Computed values

crystal & symmetry & theory & ratio of absorption cross-section to particle volume for a small sphere suspended in water at wavelengths of 400 to 700 nm [μm²/μm³] & ratio of absorption cross-section to particle volume for a small sphere suspended in water at wavelengths of 700 to 1350 nm [μm²/μm³] \\
\hline
Sc4MgHf & P4/mmm, tetragonal & r2SCAN & 23 & 6.3 \\
Hf3Ni2Ge3 & Cmcm & r2SCAN & 14 & 5.7 \\
BaAg6As2 & P4/mmm, tetragonal & r2SCAN & 18 & 8.9 \\
Y2BiAs & P63/mmc & r2SCAN+rVV10 & 10 & 6.1 \\
Mg5Pd2Au & Pbam, orthorhombic & r2SCAN & 23 & 2.5 \\
TaMnNi2 & P4/mmm, tetragonal & r2SCAN & 9.0 & 3.4 \\
Mg3Ru & Pmmn, orthorhombic & r2SCAN & 16 & 4.9 \\
Sc3RuZn2 & P4/mmm, tetragonal & r2SCAN & 16 & 8.2 \\
MgZr2TiC & P4/mmm, tetragonal & r2SCAN & 14 & 5.2 \\
Sc5Rh6Sn & Immm & r2SCAN & 18 & 5.9 \\
CaCu3Ga2 & Cmcm, orthorhombic & r2SCAN & 20 & 4.7 \\
Ru2NbSn & I4/mmm, tetragonal & r2SCAN & 4.8 & 2.9 \\
ZrFe2B2 & I4/mmm, tetragonal & r2SCAN & 15 & 4.5 \\
Li8HgAl2 & R-3m & r2SCAN & 36 & 2.7 \\
TiMnCoPt & F-43m, cubic & r2SCAN & 8.8 & 4.0 \\
MgPdZn2Ga & Cmcm, orthorhombic & r2SCAN & 14 & 4.2 \\
CuSnTe2 & P2/m & r2SCAN+rVV10 & 11 & 5.7 \\
Ti5GaAs2 & I4/mcm, tetragonal & r2SCAN & 16 & 5.5 \\
BaCaMgIn & F-43m, cubic & r2SCAN & 28 & 6.8 \\
Ca2Pd3Al & R-3m & r2SCAN & 27 & 3.7 \\
AgAuAl & I4mm, tetragonal & r2SCAN & 16 & 2.9 \\
YMg4Zn2 & P4_2/mnm, tetragonal & r2SCAN & 17 & 3.4 \\
ZrMn4P2 & P42/mnm & r2SCAN & 13 & 4.7 \\
CrNiRuGa & F-43m, cubic & r2SCAN & 11 & 3.5 \\
La2Pd6As & C2/m, monoclinic & r2SCAN & 16 & 5.7 \\
CaIn6Ga & P4/mmm, tetragonal & r2SCAN & 6.4 & 1.5 \\
ZrPdAl & Cmcm, orthorhombic & r2SCAN & 17 & 5.6 \\
In5Bi & Cmmm & r2SCAN & 5.8 & 1.5 \\
Nb6RhPt5 & Immm, orthorhombic & r2SCAN & 12 & 4.2 \\
Ba2MgPt2Sn3 & Cm, monoclinic & r2SCAN & 20 & 7.6 \\
HfTi2Al5 & I4/mmm, tetragonal & r2SCAN & 13 & 4.1 \\
Sr3Pd3Zn8 & Immm & r2SCAN & 24 & 4.6 \\